Computed values

| Crystal | Symmetry | Case | Method | Result |
|---|---|---|---|---|
| Cu₆NiSn | Pmma, #51 | - | DFT (r2SCAN) | D_calc 8.87 g/cm³; formation energy with respect to competing phases 61 meV atom⁻¹; cohesive energy (E_coh) 3.90 eV per atom; N(E_F) 0.34 per eV per atom |
| Cu₂GaLa₃O₉ | P3̄c1, #165 | - | r2SCAN+U | D_calc 7.19 g/cm³; formation energy with respect to competing phases 27 meV atom⁻¹ |
| CoCuNi₂ | Fm3̄m, #225 | - | DFT (r2SCAN) | D_calc 9.08 g/cm³; formation energy with respect to competing phases 99 meV atom⁻¹; cohesive energy (E_coh) 4.39 eV per atom; N(E_F) 0.98 per eV per atom |
| MgO₄Y₂ | P6₃/mmc, #194 | - | DFT (r2SCAN) | D_calc 4.84 g/cm³; formation energy with respect to competing phases 103 meV atom⁻¹; cohesive energy (E_coh) 6.56 eV per atom |
| Nb₂O₇Se | P1̄, #2 | NM calculation | r2SCAN+rVV10 | D_calc 4.75 g/cm³; cohesive energy (E_coh) 5.85 eV per atom |
| Co₆PdPt | P4/mmm, #123 | - | DFT (r2SCAN) | D_calc 11.26 g/cm³; formation energy with respect to competing phases 73 meV atom⁻¹; cohesive energy (E_coh) 4.76 eV per atom; N(E_F) 0.72 per eV per atom |
| Be₄CaP₂Si | R3̄m, #166 | - | DFT (r2SCAN) | D_calc 2.36 g/cm³; formation energy with respect to competing phases 97 meV atom⁻¹; cohesive energy (E_coh) 4.03 eV per atom |
| AgMg₂Pd₆ | P4₂/mnm, #136 | - | DFT (r2SCAN) | D_calc 9.50 g/cm³; formation energy with respect to competing phases 12 meV atom⁻¹; cohesive energy (E_coh) 3.85 eV per atom; N(E_F) 0.38 per eV per atom |
| As₃K₂LiO₉ | Pn3̄, #201 | - | DFT (r2SCAN) | D_calc 4.32 g/cm³; formation energy with respect to competing phases 100 meV atom⁻¹; cohesive energy (E_coh) 4.05 eV per atom |
| Be₂P₂Zn | P4̄m2, #115 | - | DFT (r2SCAN) | D_calc 3.24 g/cm³; formation energy with respect to competing phases 5 meV atom⁻¹; cohesive energy (E_coh) 3.48 eV per atom |
| NaSbZn | P4/nmm, #129 | - | r2SCAN+rVV10 | D_calc 4.88 g/cm³; formation energy with respect to competing phases 11 meV atom⁻¹; cohesive energy (E_coh) 2.26 eV per atom; N(E_F) 0.08 per eV per atom |
| Li₃P₂Sc | P3̄m1, #164 | - | DFT (r2SCAN) | D_calc 2.41 g/cm³; formation energy with respect to competing phases 30 meV atom⁻¹ |
| MoO₆PdRu | P1, #1 | - | DFT (r2SCAN) | D_calc 6.42 g/cm³; formation energy with respect to competing phases 69 meV atom⁻¹; cohesive energy (E_coh) 5.05 eV per atom; N(E_F) 0.20 per eV per atom |
| CaSiN2 | Cmce | - | DFT (r2SCAN) | D_calc 3.18 g/cm³; formation energy with respect to competing phases 67 meV atom⁻¹; cohesive energy (E_coh) 5.46 eV per atom |
| Ag₂HgIn | Pmmn, #59 | - | r2SCAN+rVV10 | D_calc 11.42 g/cm³; cohesive energy (E_coh) 2.45 eV per atom; N(E_F) 0.25 per eV per atom |
| Y3Si | Cmcm | - | DFT (r2SCAN) | D_calc 4.33 g/cm³; cohesive energy (E_coh) 4.75 eV per atom; N(E_F) 0.57 per eV per atom |